Simulation summary

amorphous InGaZn4O7 capped with amorphous HfO2, model's 13 O atoms bonded to three Zn and one In in the amorphous InGaZn4O7 in a stack | PBEsol on HSE06 geometries (remark: atoms' shifts narrowly missed their lab check; one small model of the interface) | site-averaged O 1s XPS binding energy shift from the mean peak position inside the amorphous InGaZn4O7 (initial-state approximation): -0.09 eV | min ΔE_B(O 1s, initial state) relative to the amorphous InGaZn4O7 interior mean: -0.49 eV | max initial-state ΔE_B(O 1s) relative to the average E_B inside the amorphous InGaZn4O7: 0.40 eV
glassy InGaZnO4, 96 O atoms, quenched sample no. 6, free of defects | r2SCAN (remark: not checked against measurements; a learned potential made the glass) | mean deviation of the initial-state 1s binding energy from the all-oxygen average for the 7 oxygen atoms bonded to 1 In, 2 Ga and 1 Zn: 0.46 eV | mean deviation of the initial-state 1s binding energy from the all-oxygen average for the 7 oxygen atoms bonded to 1 In, 1 Ga and 1 Zn: -0.28 eV | mean deviation of the initial-state 1s binding energy from the all-oxygen average for the 11 oxygen atoms bonded to 1 In, 1 Ga and 2 Zn: 0.06 eV
In-Ga-Zn oxide (amorphous, 1:1:4 metal atomic ratio), 11 O atoms (those within 4 Å of the defect) at an O vacancy holding one H (charge +1; as H on metal; the missing O was bonded to 2 Ga and 1 Zn; nearest metals Zn at 1.9 Å, Ga at 1.9 Å, Ga at 1.9 Å, Ga at 3.2 Å and Ga at 3.4 Å) | r2SCAN (remark: not checked against measurements; a learned potential made the glass; without the cell's charged background, about 0.2 eV higher per unit of positive charge) | mean O 1s ΔBE (initial state, same atoms, defective minus defect-free): 0.24 eV
In-Ga-Zn oxide (amorphous, 10:1:1 metal atomic ratio), 9 non-hydroxyl O atoms (those within 4 Å of the defect) at interstitial H (charge +1; as a hydroxyl; nearest metals In at 2.5 Å, In at 2.6 Å, Zn at 2.8 Å, In at 3.1 Å and Ga at 3.3 Å) | r2SCAN (remark: not checked against measurements; a learned potential made the glass; without the cell's charged background, about 0.2 eV higher per unit of positive charge) | mean O 1s ΔBE (initial state, same atoms, defective minus defect-free): 0.12 eV
amorphous In3GaZn2O8 capped with amorphous HfO2, model's 2 O atoms bonded to three Zn and one In in the amorphous In3GaZn2O8 in a stack | PBEsol on HSE06 geometries (remark: atoms' shifts narrowly missed their lab check; one small model of the interface) | site-averaged O 1s XPS binding energy shift from the mean peak position inside the amorphous In3GaZn2O8 (initial-state approximation): 0.48 eV | min ΔE_B(O 1s, initial state) relative to the amorphous In3GaZn2O8 interior mean: 0.40 eV | max initial-state ΔE_B(O 1s) relative to the average E_B inside the amorphous In3GaZn2O8: 0.55 eV
monoclinic HfO2(001) on amorphous SiO2, model's 5 O atoms bonded to one Hf and one Si in the amorphous SiO2 in a stack | PBEsol on HSE06 geometries (remark: atoms' shifts narrowly missed their lab check; one small model of the interface; includes this model's interface dipole) | mean initial-state O 1s binding-energy shift (relative to the mean line inside the monoclinic HfO2): -0.75 eV | lowest initial-state O 1s binding-energy shift (relative to the mean line inside the monoclinic HfO2): -0.95 eV | highest initial-state O 1s binding-energy shift (relative to the mean line inside the monoclinic HfO2): -0.51 eV
amorphous In-Ga oxide (In:Ga = 1:5), 11 non-hydroxyl O atoms (those within 4 Å of the defect) at interstitial H (charge -1; as a hydroxyl; nearest metals Ga at 2.6 Å, Ga at 2.6 Å, In at 2.8 Å, Ga at 3.1 Å and Ga at 3.1 Å) | r2SCAN (remark: not checked against measurements; a learned potential made the glass; metals trap two of the electrons, and in HSE06 such forms are almost never as stable as charge +1; without the cell's charged background, about 0.2 eV higher per unit of positive charge) | mean O 1s ΔBE (initial state, same atoms, defective minus defect-free): 0.00 eV
amorphous indium zinc oxide with an atomic In:Zn ratio of 1:3, 11 non-hydroxyl O atoms (those within 4 Å of the defect) at interstitial H (charge +1; as a hydroxyl; nearest metals Zn at 2.2 Å, Zn at 2.3 Å, In at 2.7 Å, In at 2.8 Å and Zn at 2.9 Å) | r2SCAN (remark: not checked against measurements; a learned potential made the glass; without the cell's charged background, about 0.2 eV higher per unit of positive charge) | mean O 1s ΔBE (initial state, same atoms, defective minus defect-free): 0.10 eV
In-Ga-Zn oxide (amorphous, 2:2:1 metal atomic ratio), 12 O atoms (those within 4 Å of the defect) at interstitial H (charge -1; as H on metal; nearest metals In at 1.9 Å, In at 2.0 Å, In at 2.2 Å, Zn at 2.9 Å and Ga at 3.2 Å) | r2SCAN (remark: not checked against measurements; a learned potential made the glass; usually not the lowest form at this charge; without the cell's charged background, about 0.2 eV higher per unit of positive charge) | mean O 1s ΔBE (initial state, same atoms, defective minus defect-free): -0.21 eV
In-Ga-Zn oxide (amorphous, 3:1:2 metal atomic ratio), 12 non-hydroxyl O atoms (those within 4 Å of the defect) at interstitial H (charge -1; as a hydroxyl; nearest metals Ga at 2.3 Å, In at 2.7 Å, In at 2.7 Å, Zn at 3.1 Å and In at 3.2 Å) | r2SCAN (remark: not checked against measurements; a learned potential made the glass; metals trap two of the electrons, and in HSE06 such forms are almost never as stable as charge +1; includes a lasting rearrangement of the glass; without the cell's charged background, about 0.2 eV higher per unit of positive charge) | mean O 1s ΔBE (initial state, same atoms, defective minus defect-free): -0.03 eV
amorphous In-Ga-Zn oxide (In:Ga:Zn = 5:1:3), 13 non-hydroxyl O atoms (those within 4 Å of the defect) at interstitial H (charge +1; as a hydroxyl; nearest metals Zn at 2.4 Å, In at 2.7 Å, In at 2.9 Å, In at 2.9 Å and In at 2.9 Å) | r2SCAN (remark: not checked against measurements; a learned potential made the glass; includes a lasting rearrangement of the glass; without the cell's charged background, about 0.2 eV higher per unit of positive charge) | mean O 1s ΔBE (initial state, same atoms, defective minus defect-free): -0.13 eV
Al2O3-on-silicon system with (001) substrate orientation, model's 8 O atoms bonded to one Al and one Si in the amorphous Al2O3 in a stack | PBEsol on HSE06 geometries (remark: atoms' shifts narrowly missed their lab check; one small model of the interface) | site-averaged O 1s XPS binding energy shift from the mean peak position inside the amorphous Al2O3 (initial-state approximation): -0.33 eV | min ΔE_B(O 1s, initial state) relative to the amorphous Al2O3 interior mean: -0.55 eV | max initial-state ΔE_B(O 1s) relative to the average E_B inside the amorphous Al2O3: -0.17 eV
In-Ga-Zn oxide (amorphous, 1:2:1 metal atomic ratio), 11 O atoms (those within 4 Å of the defect) at an O vacancy holding one H (charge -1; as H on metal; the missing O was bonded to 1 In and 2 Ga; nearest metals Ga at 1.9 Å, In at 2.5 Å, Ga at 2.7 Å, In at 3.0 Å and In at 3.6 Å) | r2SCAN (remark: not checked against measurements; a learned potential made the glass; metals trap two of the electrons, and in HSE06 such forms are almost never as stable as charge +1; includes a lasting rearrangement of the glass; without the cell's charged background, about 0.2 eV higher per unit of positive charge) | mean O 1s ΔBE (initial state, same atoms, defective minus defect-free): 0.02 eV
orthorhombic Hf0.5Zr0.5O2(100) film on an amorphous Al2O3 substrate, model's 4 O atoms bonded to two Al and one Hf in the amorphous Al2O3 in a stack | PBEsol on HSE06 geometries (remark: atoms' shifts narrowly missed their lab check; one small model of the interface; the alloy is an ordered stand-in; includes this model's interface dipole) | mean initial-state O 1s binding-energy shift (relative to the mean line inside the orthorhombic Hf0.5Zr0.5O2): -0.32 eV | lowest initial-state O 1s binding-energy shift (relative to the mean line inside the orthorhombic Hf0.5Zr0.5O2): -0.49 eV | highest initial-state O 1s binding-energy shift (relative to the mean line inside the orthorhombic Hf0.5Zr0.5O2): -0.19 eV
In-Ga-Zn oxide (amorphous, 5:1:6 metal atomic ratio), 10 O atoms (those within 4 Å of the defect) at interstitial H (charge -1; as H on metal; nearest metals In at 1.9 Å, In at 1.9 Å, In at 2.8 Å, Zn at 3.0 Å and Zn at 3.2 Å) | r2SCAN (remark: not checked against measurements; a learned potential made the glass; usually not the lowest form at this charge; without the cell's charged background, about 0.2 eV higher per unit of positive charge) | mean O 1s ΔBE (initial state, same atoms, defective minus defect-free): -0.05 eV
amorphous Ga-Zn oxide (Ga:Zn = 2:1), 11 O atoms (those within 4 Å of the defect) at interstitial H (charge -1; as H on metal; nearest metals Zn at 1.6 Å, Zn at 1.7 Å, Zn at 2.4 Å, Zn at 2.8 Å and Ga at 3.5 Å) | r2SCAN (remark: not checked against measurements; a learned potential made the glass; usually not the lowest form at this charge; includes a lasting rearrangement of the glass; without the cell's charged background, about 0.2 eV higher per unit of positive charge) | mean O 1s ΔBE (initial state, same atoms, defective minus defect-free): -0.03 eV